DFT results

Within DFT-r2SCAN, NiZnAl₄(100) (No. 97) (d_slab = 6.0 Å) is found to have a work function Φ of 4.43 eV.